langasite-type Ba3Ga3Si2NbO14, Al incorporated on the Si sublattice, 1/4 substitution
functional: r2SCAN meta-GGA
cell spin magnetic moment: 1 μ_B
largest atomic spin magnetic moment: 0.346 μ_B

ZrIn2 (space group I41/amd, no. 141)
functional: DFT (PBEsol)
cell volume per atom: 21.5 Å3/atom